* free-standing (101) slab of tetragonal (P42/nmc) HfO2 with 6 cation layers, La in the cation layer nearest the surface, 2 La-for-Hf substitution and 1 missing O per 45 Å² cell, nothing adsorbed, axes of the 3.6 × 3.6 × 5.2 Å cell: PBEsol on r2SCAN+rVV10 geometries (remark: the same calculation in r2SCAN+rVV10 missed its lab check; the doped film is only metastable; includes the doped film's leaving its phase with the dopants in the middle) E_seg vs. slab center (negative favors segregation) -0.562 eV per La
* freestanding (-111)-oriented monoclinic Hf0.5Zr0.5O2 (P21/c) thin film with a thickness of 6 cation layers, Hf and Zr in alternate planes, bare, doped with 1 La for Hf and 1 interstitial H per 44 Å² cell, dopants in the outermost cation layer: PBEsol on r2SCAN+rVV10 geometries (remark: the same calculation in r2SCAN+rVV10 missed its lab check) E_seg vs. slab center (negative favors segregation) -2.445 eV per La
* free-standing (101) slab of tetragonal (P42/nmc) ZrO2 with 6 cation layers, La in the cation layer nearest the surface, 2 La-for-Zr substitution and 1 missing O per 45 Å² cell, nothing adsorbed, axes of the 3.6 × 3.6 × 5.2 Å cell: r2SCAN+rVV10 (remark: this method missed its lab check; the doped film is only metastable with the dopants in the middle) E_seg vs. slab center (negative favors segregation) -1.068 eV per La